| Crystal | Symmetry | Method | Remark | Result |
|---|---|---|---|---|
| V6CrGa | Amm2 | DFT (r2SCAN) | - | volume 13.2 Å³/atom |
| Ta<sub>2</sub>V<sub>4</sub>Ga<sub>3</sub>C<sub>3</sub> | C2/c | DFT (r2SCAN) | - | resistivity times mean free path along worst axis 35.9 ×10⁻¹⁶ Ω m² |
| gamma-ZrNiH<sub>3</sub> | - | DFT (r2SCAN) | - | mean interband ε2 from 800 to 2500 nm 16 |
| Y<sub>2</sub>NiRhAl<sub>4</sub> | Amm2 | DFT (r2SCAN) | metallic, and in good metals electrons carry most of the heat | bulk over shear modulus 1.82; longitudinal sound speed 5.75 km/s; transverse sound speed 3.24 km/s; mean sound speed 3.60 km/s; Debye temperature 407 K; minimum lattice thermal conductivity 0.98 W/(m K) |